First-principles data

Formula & Space group & System & Functional & Remark & Result \\
\hline
InGa4Al2As7 & R3m & Sn substituting for Al (site 2 of 2), 1 in 8 & DFT-r2SCAN & - & cell parameter a 4.083 angstrom; c 69.59 angstrom; average bond length at the dopant site (4 nearest neighbors) 2.638 angstrom; relative change in volume per atom 1.466 % \\
tetragonal GeP & #107 & (110) surface, 12.5 Å film & DFT-r2SCAN & doubtful & WF 4.5 eV \\
Cr$_2$Mn$_3$V$_4$ & #164 & (11$\bar{2}$0) surface, 8.0 Å film & WC & - & density of states within about 0.2 eV of the Fermi energy 1.015 states/eV per atom \\
Ba4SrTe5 & R-3m & As substituting for Te (site 2 of 3), 1 in 20 & DFT-HSE06 & doubtful: the run may have ended in a false, metastable or unconverged electronic or spin state & calculated largest energy gap near the Fermi level 1.605 eV; calculated HOMO-LUMO gap 0.000 eV; largest single-site spin moment (m$_{max}$) 0.696 Bohr magnetons \\
Mg6Ir2Rh & P-3m1 & (0001) surface, 8.4 Å film & DFT-PBEsol & - & density of states within about 0.2 eV of the Fermi energy 0.415 states/eV per atom \\
PtAg4 & I4/m & - & PET-OMat-S (machine-learned potential) & - & bulk elastic modulus 110 GPa \\
InZr$_2$ & #194 & neutral hydrogen interstitial ($\mathrm{H_{i}}$), 36-atom cell & DFT-HSE06 & - & density of states within about 0.4 eV of the Fermi energy 0.752 states/eV per atom \\
CdCl$_2$O$_2$Pb$_2$ & #12 & nanosheet, 1 layer & GW (G₀W₀@PBE) & - & calculated band gap 5.1 eV \\